Computed values

crystal	space group	system	functional	remark	result
α-Ga2O3	R-3c, no. 167	substitutional Si impurity at the Ga site, charge state +1, free-carrier scattering neglected, directionally averaged	PBEsol (partly with r2SCAN force constants) + T-matrix and Boltzmann transport	the same calculation in r2SCAN missed its lab check on dopants that give free carriers; the defect's scattering is probably a little low	critical defect concentration for a 10% drop in κ_L at 300 K 2.1e+20 cm^-3
zinc-blende GeSi	-	substitutional Al impurity at the Si site, ordered cell, defect charge -1, scattering by free carriers not included	PBEsol (partly with r2SCAN force constants) + T-matrix and Boltzmann transport	the same calculation in r2SCAN missed its lab check on dopants that give free carriers; the change in the bonds probably reaches beyond the atoms calculated; the real, disordered material conducts heat much less well	critical defect concentration for a 10% drop in κ_L at 300 K 2.7e+19 cm^-3; critical defect concentration for a 50% drop in κ_L at 300 K 4.6e+20 cm^-3
corundum (Al2O3)	-	substitutional Cl impurity at the O site, charge state +1, free-carrier scattering neglected, directionally averaged	HSE06 (partly with r2SCAN force constants) + T-matrix and Boltzmann transport	the same calculation in r2SCAN missed its lab check on dopants that give free carriers; the defect's scattering is probably a little low	critical defect concentration for a 10% drop in κ_L at 300 K 6.7e+19 cm^-3
diamond-cubic Ge	Fd-3m, no. 227	substitutional Te atom, defect charge +2, carrier-phonon scattering not included	r2SCAN + T-matrix and Boltzmann transport	this method missed its lab check on dopants that give free carriers	critical defect concentration for a 10% drop in κ_L at 300 K 2.2e+19 cm^-3; critical defect concentration for a 50% drop in κ_L at 300 K 3.8e+20 cm^-3
4H-SiC	P63mc	Al on Si's site, 4H polytype, hexagonal (h) Si site, charge -1, no free-carrier scattering, averaged over directions	PBEsol (partly with r2SCAN force constants) + T-matrix and Boltzmann transport	the same calculation in r2SCAN missed its lab check on dopants that give free carriers; the defect's scattering is probably a little low	critical defect concentration for a 10% drop in κ_L at 300 K 9.4e+19 cm^-3
zinc-blende GaSb	-	substitutional B impurity at the Sb site, defect charge -2, carrier-phonon scattering not included	PBEsol (partly with r2SCAN force constants) + T-matrix and Boltzmann transport	the same calculation in r2SCAN missed its lab check on dopants that give free carriers; the defect's scattering is probably a little low; the host's gap nearly or wholly closes in this functional	critical defect concentration for a 10% drop in κ_L at 300 K 1.4e+19 cm^-3; critical defect concentration for a 50% drop in κ_L at 300 K 2e+20 cm^-3
cubic AlAs	-	substitutional Ge impurity at the As site, defect charge -1, carrier-phonon scattering not included	PBEsol (partly with r2SCAN force constants) + T-matrix and Boltzmann transport	the same calculation in r2SCAN missed its lab check on dopants that give free carriers; the defect's scattering is probably a little low; the change in the bonds probably reaches beyond the atoms calculated	critical defect concentration for a 10% drop in κ_L at 300 K 6.1e+19 cm^-3
wurtzite AlN	P6_3mc, no. 186	substitutional C impurity at the Al site, charge state +1, free-carrier scattering neglected, directionally averaged	PBEsol (partly with r2SCAN force constants) + T-matrix and Boltzmann transport	the same calculation in r2SCAN missed its lab check on dopants that give free carriers; the defect's scattering is probably a little low	critical defect concentration for a 10% drop in κ_L at 300 K 2e+19 cm^-3; critical defect concentration for a 50% drop in κ_L at 300 K 3.2e+20 cm^-3
diamond cubic Si	-	Au at an interstitial site, defect charge +1, carrier-phonon scattering not included	PBEsol (partly with r2SCAN force constants) + T-matrix and Boltzmann transport	the same calculation in r2SCAN missed its lab check on dopants that give free carriers; from a small supercell, whose images affect the defect strongly; rough, as an atom is too loosely held to be harmonic	critical defect concentration for a 10% drop in κ_L at 300 K 1.4e+18 cm^-3; critical defect concentration for a 50% drop in κ_L at 300 K 3.8e+19 cm^-3
wurtzite ZnO	-	substitutional Nb impurity at the Zn site, charge state +3, free-carrier scattering neglected, directionally averaged	r2SCAN + T-matrix and Boltzmann transport	this method missed its lab check on dopants that give free carriers; the defect's scattering is probably a little low; the change in the bonds probably reaches beyond the atoms calculated	critical defect concentration for a 10% drop in κ_L at 300 K 5.8e+18 cm^-3; critical defect concentration for a 50% drop in κ_L at 300 K 9.2e+19 cm^-3
zinc-blende GaAs	F-43m, no. 216	substitutional I impurity at the As site, defect charge +2, carrier-phonon scattering not included	PBEsol (partly with r2SCAN force constants) + T-matrix and Boltzmann transport	the same calculation in r2SCAN missed its lab check on dopants that give free carriers; the defect's scattering is probably a little low	critical defect concentration for a 10% drop in κ_L at 300 K 8.3e+18 cm^-3; critical defect concentration for a 50% drop in κ_L at 300 K 1.4e+20 cm^-3
ZnInGaO4	R3m, no. 160	substitutional B impurity at the Ga site, ordered configuration, +2 charge state, B displaced from the lattice site on relaxation, carrier scattering excluded, isotropic average	r2SCAN + T-matrix and Boltzmann transport	this method missed its lab check on dopants that give free carriers; the defect's scattering is probably a little low; the real, disordered material conducts heat much less well	critical defect concentration for a 10% drop in κ_L at 300 K 1.5e+19 cm^-3; critical defect concentration for a 50% drop in κ_L at 300 K 2.6e+20 cm^-3
cubic BAs	F-43m	Ga on B's site, neutral	PBEsol (partly with r2SCAN force constants) + T-matrix and Boltzmann transport	the same calculation in r2SCAN missed its lab check	critical defect concentration for a 10% drop in κ_L at 300 K 7e+17 cm^-3; critical defect concentration for a 50% drop in κ_L at 300 K 8e+18 cm^-3
beta-Si3N4	P6_3/m, no. 176	substitutional Sb impurity at the Si site, charge state +1, free-carrier scattering neglected, directionally averaged	r2SCAN + T-matrix and Boltzmann transport	this method missed its lab check on dopants that give free carriers; the defect's scattering is probably a little low; may not be converged in the phonon mesh; this method makes the pure crystal's conductivity far too high; a defect's relative effect may be much too large	critical defect concentration for a 10% drop in κ_L at 300 K 2.4e+18 cm^-3; critical defect concentration for a 50% drop in κ_L at 300 K 4e+19 cm^-3
MgO	Fm-3m, no. 225	substitutional vanadium impurity at the Mg site, charge q = 0, 2S = 3	PBEsol (partly with r2SCAN force constants) + T-matrix and Boltzmann transport	the same calculation in r2SCAN missed its lab check; leaves out scattering by the defect's spin or reorientation	critical defect concentration for a 10% drop in κ_L at 300 K 9.8e+19 cm^-3
C	Fd-3m, no. 227	substitutional Mn atom, charge state +1, 2 unpaired electrons, free-carrier scattering neglected	HSE06 (partly with r2SCAN force constants) + T-matrix and Boltzmann transport	the same calculation in r2SCAN missed its lab check on dopants that give free carriers; leaves out scattering by the defect's spin or reorientation; from a small supercell, whose images affect the defect strongly	critical defect concentration for a 10% drop in κ_L at 300 K 1.5e+18 cm^-3; critical defect concentration for a 50% drop in κ_L at 300 K 2.2e+19 cm^-3